compound & symmetry & case & theory & remark & substitution energy [eV] \\
\hline
Cu13Au2 & P-1 & Cd-on-Au substitution (Cd_Au), substitution level 1/4 & HSE06 hybrid DFT & - & 0.3 \\
InGaBAs3 & Imm2 & Sn substituting for In, 1 in 5 & DFT-LDA & doubtful: it includes the strain energy of another functional's geometry & 0.9 \\
1T-tantalum disulfide & P-3m1 & Ru-on-Ta substitution (Ru_Ta), substitution level 1/9 & MACE-MPA-0 (machine-learned potential) & doubtful: it includes the strain energy of another functional's geometry & 1.2 \\
Ta2Hf2Se7Te & Pm & Bi-on-Se substitution (Bi_Se) (site 5 of 7), substitution level 1/14 & BEEF-vdW & - & 2.2 \\
Zn2IrSr & P63/mmc & Al-on-Zn substitution (Al_Zn), substitution level 1/16 & HSE06 hybrid DFT & doubtful: the cells may differ in a second way, such as a distortion that only some of them made, so their differences needn't come from the stated change & -0.9 \\
Zn3Ti3N & Fd-3m & In-on-Zn substitution (In_Zn) (6-fold site), substitution level 1/12 & SevenNet-l3i5 (machine-learned potential) & - & 0.7 \\
L12 Pt3Cr & Pm-3m & Sn-on-Cr substitution (Sn_Cr), substitution level 1/8 & r²SCAN+rVV10 & doubtful & -0.1 \\
Ga6Zn2Ba & P4/mmm & Ge-on-Ga substitution (Ge_Ga) (10-fold site), substitution level 1/24 & PBEsol+D3(BJ) & doubtful: it includes the strain energy of another functional's geometry & 0.3 \\
Al2Ta3C & P4132 & Na-on-Al substitution (Na_Al), substitution level 1/8 & DFT (PBEsol) & - & 3.2 \\
BiMnAsO5 & P-1 & Al-on-Mn substitution (Al_Mn), substitution level 1/4 & r2SCAN meta-GGA & - & -0.9 \\
AlKRbF5 & Pmmm & Sr-on-K substitution (Sr_K), substitution level 1/4 & PBEsol+D3(BJ) & doubtful: it includes the strain energy of another functional's geometry & 1.1 \\
Ga4Pt4La3 & C2/m & Au-on-Pt substitution (Au_Pt) (6-fold site), substitution level 1/12 & DFT (PBEsol) & - & 0.8 \\